We ran B3LYP on 3R-molybdenum disulfide (uniaxial [11-20] strain of +3%, laterally clamped) and found that its calculated Eg (direct) is 2.455 eV.